Calculated properties

With SevenNet-0+D3(BJ) (machine-learned potential), we obtain for LaSc3O6 in Imm2 (remark: without LO-TO splitting) a highest zone-center phonon of 682 cm-1.